We ran GFN1-xTB (tight binding) on rhombohedral Sn$_2$Ge$_5$C [R3m] and found that its lowest optical phonon at the zone centre (negative if imaginary) is 11.48 cm⁻¹.
We ran GGA-PBEsol on tetragonal Al$_5$PAs$_4$ [I$\bar{4}$m2] and found that its lowest optical phonon at the zone centre (negative if imaginary) is 72.11 cm⁻¹, its mean electronic relative permittivity is 9.253, its mean lattice thermal conductivity at 300 K is 42.12 W/(m K), its lattice thermal conductivity across the c axis at 300 K is 47.73 W/(m K), its mean lattice thermal conductivity at 300 K with a single isotope of each element is 42.12 W/(m K) and its long-wavelength refractive index (mean over directions) is 3.042.
When rhombohedral Ba$_4$N$_2$HI [R$\bar{3}$m] is calculated with MACE-MPA-0 (machine-learned potential), the lowest optical phonon at the zone centre (negative if imaginary) is 27.51 cm⁻¹.
When chalcopyrite AgInSe$_2$ [I$\bar{4}$2d] (uniaxial [110] strain of -1.5%) is calculated with GGA-PBEsol, the lowest optical phonon at the zone centre (negative if imaginary) is 25.54 cm⁻¹.
We ran vdW-DF-cx on rhombohedral Na$_3$CrH$_6$ [R$\bar{3}$] and found that its lowest optical phonon at the zone centre (negative if imaginary) is 81.09 cm⁻¹.
When Au5Pt3 [P4/mmm] is calculated with MACE-MPA-0 (machine-learned potential), the lowest optical phonon at the zone centre (negative if imaginary) is 28.74 cm⁻¹.
When tetragonal Hf$_2$RuN$_3$ [I4/mmm] is calculated with SevenNet-l3i5 (machine-learned potential), the lowest optical phonon at the zone centre (negative if imaginary) is -220.2 cm⁻¹.
We ran r2SCAN+D3(BJ) on triclinic Zr$_2$S$_4$Br$_3$Cl [P1] and found that its lowest optical phonon at the zone centre (negative if imaginary) is 69.05 cm⁻¹.
When BaPdIn2 [Cmcm] is calculated with GGA-PBEsol, the lowest optical phonon at the zone centre (negative if imaginary) is 49.18 cm⁻¹.
When SnHf2S2Se4 [C2] is calculated with r2SCAN+D3(BJ), the lowest optical phonon at the zone centre (negative if imaginary) is 46.70 cm⁻¹.
We ran MACE-MPA-0 (machine-learned potential) on cubic Ni$_3$SnN [Pm$\bar{3}$m] ((111) in-plane biaxial strain of -3%) and found that its lowest optical phonon at the zone centre (negative if imaginary) is -53.82 cm⁻¹.
We ran r²SCAN on rhombohedral Sc$_4$S [R$\bar{3}$m] and found that its lowest optical phonon at the zone centre (negative if imaginary) is 82.84 cm⁻¹.
When tetragonal MgZr$_2$Ti [P4/mmm] is calculated with HSE, the lowest optical phonon at the zone centre (negative if imaginary) is 116.1 cm⁻¹.
When YPt3P [P4mm] (-3% biaxial strain in the (001) plane) is calculated with PET-MAD-S 1.6 (machine-learned potential), the lowest optical phonon at the zone centre (negative if imaginary) is 78.87 cm⁻¹.
We ran GGA-PBEsol on ScRh3 [P63/mmc] and found that its lowest optical phonon at the zone centre (negative if imaginary) is 101.0 cm⁻¹, its resistivity from phonons at 300 K (in the basal plane) is 16.14 μΩ cm, its resistivity from phonons at 300 K (along c) is 15.72 μΩ cm, its electron-phonon coupling constant λ is 0.335 and its electrons' mean free path at 300 K is 7.415 nm.
We ran GGA-PBEsol on tetragonal PbHg$_2$MgTe$_4$ [I$\bar{4}$] and found that its lowest optical phonon at the zone centre (negative if imaginary) is 19.11 cm⁻¹, its mean electronic relative permittivity is 10.22 and its long-wavelength refractive index (mean over directions) is 3.197.
When monoclinic Sc$_2$In$_2$AlN$_5$ [C2/m] is calculated with PET-OMat-S (machine-learned potential), the lowest optical phonon at the zone centre (negative if imaginary) is 105.2 cm⁻¹, the mean lattice thermal conductivity at 300 K is 4.459 W/(m K) and the mean lattice thermal conductivity at 300 K with a single isotope of each element is 4.460 W/(m K).
When CaSiF6 [Fm-3m] is calculated with AM05, the lowest optical phonon at the zone centre (negative if imaginary) is 14.98 cm⁻¹, the mean electronic relative permittivity is 1.832, the long-wavelength refractive index (mean over directions) is 1.354 and the birefringence (extraordinary less ordinary index) is 0.000.
When LaInSi2 [P-3m1] (-4.5% biaxial strain in the (11-20) plane, other dimensions held) is calculated with PET-OMAD-S (machine-learned potential), the lowest optical phonon at the zone centre (negative if imaginary) is 60.22 cm⁻¹.
When hexagonal CrSi$_2$ ((0001) in-plane biaxial strain of -1%) is calculated with BLYP, the lowest optical phonon at the zone centre (negative if imaginary) is 203.7 cm⁻¹.
When Fe4PtNi [Cmmm] is calculated with r²SCAN, the lowest optical phonon at the zone centre (negative if imaginary) is 126.5 cm⁻¹.
We ran rVV10 on W2S3Te [P3m1] (+1% uniaxial strain along [11-20]) and found that its lowest optical phonon at the zone centre (negative if imaginary) is 22.79 cm⁻¹.
When cubic TiRhCuGa [F$\bar{4}$3m] ((111) biaxial strain, ε$_∥$ = +2.4%, ε$_⊥$ = 0) is calculated with GGA-PBEsol, the lowest optical phonon at the zone centre (negative if imaginary) is 89.12 cm⁻¹.
When tetragonal BaO$_2$ (uniaxial [100] strain of -3%) is calculated with r²SCAN, the lowest optical phonon at the zone centre (negative if imaginary) is 175.4 cm⁻¹, the mean lattice thermal conductivity at 300 K is 5.716 W/(m K), the lattice thermal conductivity across the c axis at 300 K is 6.014 W/(m K), the lattice thermal conductivity along the c axis at 300 K is 5.119 W/(m K) and the mean lattice thermal conductivity at 300 K with a single isotope of each element is 5.738 W/(m K).